Calculated properties

r2SCAN+rVV10 gives a full inhibitor layer of benzotriazole (bound by benzotriazole → C6H4N3* + ½ H2) on Cu(111) (clean surface) (grafting density 4.7 molecules/nm², 1.48 nm² simulation cell) a work function of 3.72 eV.
rev-vdW-DF2//r2SCAN+rVV10 predicts that the clean Ni(111) surface after uptake of 4.8 S atoms/nm² (lateral cell area of 0.62 nm²) (remark: its electronic state is in doubt; r2SCAN+rVV10 missed its lab check on level shifts) has a work function of 5.49 eV and a change in work function from the unmodified surface of 0.14 eV.
r2SCAN+rVV10 predicts that single Sb atom on unsupported graphene with a six-carbon pore, one hexagon in size, whose 6 pore-edge atoms are substituted by N (adatom at its adsorption site, supercell with 66 sheet atoms) has a work function (on the atom's side) of 4.08 eV.
r2SCAN+rVV10 gives a pseudomorphic V film on the bare ZrN(100) surface (film thickness of 3 monolayers) a work function of 3.72 eV, a shortest distance from the first layer to substrate N of 2.01 Å, a Bader charge per atom of the first layer of 0.18 e, a magnitude of the top layer's Hirshfeld spin moment per atom of 2.17 μB and a top layer's d-band centre relative to the Fermi level of 0.87 eV.